Calculated properties

At the r2SCAN+rVV10 level, K4Pt (Cmcm) shows a mass density of 2.11 g/cm^3 and an E_coh of 1.97 eV per atom.
According to r2SCAN meta-GGA, Mg4Zr3N7 (R3, rhombohedral) has a mass density of 4.91 g/cm^3, an energy above the convex hull of competing phases of 76 meV atom⁻¹, an E_coh of 5.52 eV per atom and an electronic DOS g(E_F) of 0.44 per eV per atom.
When CoSbTe (marcasite type, Pnnm) is measured, the density is 8.11 g/cm³ (298 K, X-ray density). At the r2SCAN meta-GGA level, CoSbTe (P213) shows a mass density of 8.39 g/cm^3, an energy above the convex hull of competing phases of 43 meV atom⁻¹ and an E_coh of 3.32 eV per atom.
At the r2SCAN+rVV10 level, CuAsSe2 (Pnma, orthorhombic) shows a mass density of 5.66 g/cm^3, an energy above the convex hull of competing phases of 23 meV atom⁻¹ and an E_coh of 3.29 eV per atom.
According to r2SCAN+rVV10, MgCd5As4 (Pbca) has a mass density of 5.87 g/cm^3, an energy above the convex hull of competing phases of 14 meV atom⁻¹ and an E_coh of 2.31 eV per atom.
At the r2SCAN meta-GGA level, LiIn2Pb (P4/mmm, tetragonal) shows a mass density of 7.48 g/cm^3, an E_coh of 2.47 eV per atom and an electronic DOS g(E_F) of 0.344 per eV per atom.
At the r2SCAN+rVV10 level, Li2MgSe2 (P-3m1, trigonal) shows a mass density of 3.52 g/cm^3, an energy above the convex hull of competing phases of 20 meV atom⁻¹ and an E_coh of 3.51 eV per atom.
At the r2SCAN meta-GGA level, OsAl2 (P6222, hexagonal) shows a mass density of 9.76 g/cm^3 and an E_coh of 5.71 eV per atom.
At the r2SCAN+rVV10 level, MnGe3Te4 (R3m, rhombohedral) shows a mass density of 6.21 g/cm^3 and an E_coh of 3.36 eV per atom.
According to r2SCAN meta-GGA, Tl2Pb3O4 (C2/c) has a mass density of 7.96 g/cm^3, an energy above the convex hull of competing phases of 33 meV atom⁻¹ and an E_coh of 3.68 eV per atom.
At the r2SCAN meta-GGA level, InSnGeTe3 (P3m1) shows a mass density of 6.46 g/cm^3, an energy above the convex hull of competing phases of 92 meV atom⁻¹, an E_coh of 2.92 eV per atom and an electronic DOS g(E_F) of 0.31 per eV per atom.
According to r2SCAN meta-GGA, Ga4OSe5 (P1, triclinic) has a mass density of 4.76 g/cm^3, an energy above the convex hull of competing phases of 71 meV atom⁻¹ and an E_coh of 3.55 eV per atom.